First-principles data

* rubidium sodium zinc telluride (RbNaZnTe2) (space group C2/c): HSE06 mean Te-site bond distance (CN = 2) 2.709 angstrom